[PBEsol] Sr6Pt2Pd (space group P-31m), (10-11) surface, 14.1 Å film: surface energy per unit area = 0.56 J m-2